DFT results

CdSe3Zn2 in Imm2 by r2SCAN meta-GGA → static dielectric constant 9.8
AgPtZn2 in P4/mmm by LDA+SOC → density of states within about 0.2 eV of the Fermi level 0.234 states/eV per atom
CGeSn2 in P63mc by PET-MAD-S 1.6 (machine-learned potential) → elastic constant C44 32.17 GPa, Poisson's ratio (Hill average) 0.278, Vickers hardness (empirical estimate) 5.637 GPa, longitudinal speed of sound in a polycrystal 4.456 km/s, transverse speed of sound in a polycrystal 2.472 km/s, elastic Debye temperature 293.1 K
AlAsInP in P-4m2 by HSE06 hybrid DFT → theoretical smallest direct gap 1.947 eV
Pb5S2Se2Te in R3m, -2% uniaxial strain along [0001] by r2SCAN meta-GGA → energy relative to the unstrained cell 1.763 meV/atom, uniaxial stress, positive in tension -0.941 GPa
HfIr7 in Fm-3m by MACE-MPA-0 (machine-learned potential) → volume 15.0 Å³ per atom
PbSSeSn2Te in I4mm by r2SCAN meta-GGA → volume 29.3 Å³ per atom
CdCs2H4 in I4/mmm by WC (remark: without LO-TO splitting) → highest zone-center phonon frequency 1087 cm⁻¹
HfIr2TiY in F222 by rMS-RPBEl → volume 20.4 Å³ per atom
LuAl3O6 in R3 by MACE-MPA-0 (machine-learned potential) → elastic constant C44 98.54 GPa, highest zone-centre vibration of the computed cell 712.9 cm⁻¹, Poisson's ratio (Hill average) 0.276, longitudinal speed of sound in a polycrystal 7.389 km/s, transverse speed of sound in a polycrystal 4.109 km/s, elastic Debye temperature 637.7 K
CN3TiW3 in P-6m2 by BEEF-vdW → formation energy -0.59 eV per atom
AsGaIn3P3 in Amm2 by HSE06 hybrid DFT → longest distance from Ga to its first shell of neighbours 2.500 Å
ordered Sr1.75Ca0.25P in R3m by r2SCAN+rVV10 → density of states within about 0.4 eV of the Fermi level 0.460 states/eV per atom, energy of mixing from Sr2P and Ca2P in the R-3m structure 1.734 meV/atom
B2N5Sc3 in R3m by MACE-MPA-0 (machine-learned potential) (remark: without LO-TO splitting) → highest zone-center phonon frequency 1034 cm⁻¹
Mo3TaTi2 in Cmmm, ε_[100] = +1%, uniaxial by PET-OMAD-S (machine-learned potential) → energy relative to the unstrained cell 0.355 meV/atom, uniaxial stress, positive in tension 0.737 GPa
Cd2MgO6W in R3 by evGW0@r2SCAN (remark: doubtful: differences from other cells or methods may come from unequal k-meshes, smearings or other settings) → theoretical band gap 4.07 eV
Os7Re in P-6m2 by SG4 → volume 14.0 Å³ per atom
ZnMg3S3Se in R3m by GGA-PBEsol → theoretical band gap 2.10 eV
Cd2Pb2S5Sn in R3m, same cell size and shape as Mg2Pb2SnS5 by PET-OMat-S+D3(BJ) (machine-learned potential) → lowest optical phonon at the zone centre (negative if imaginary) 40.55 cm⁻¹
Ca2Cu3 in P-3m1 by r2SCAN meta-GGA → formation energy -0.08 eV per atom
AsC2GeZr4 in P-6m2 by PET-OMAD-S (machine-learned potential) → lowest optical phonon at the zone centre (negative if imaginary) 90.87 cm⁻¹
As2SSe2 in R-3m, (0001) plane strained biaxially by -1.5% by HSE06+D3(BJ) → theoretical smallest direct gap 0.866 eV
AuTa4 in I4/m, (110) plane strained biaxially by +2% by GGA-PBEsol → lowest optical phonon at the zone centre (negative if imaginary) 96.93 cm⁻¹
F4H2KTl in I422 by GGA-PBEsol → elastic constant C13 18.81 GPa, elastic constant C33 49.91 GPa, elastic constant C44 7.72 GPa, Poisson's ratio (Hill average) 0.335, longitudinal speed of sound in a polycrystal 3.094 km/s, transverse speed of sound in a polycrystal 1.541 km/s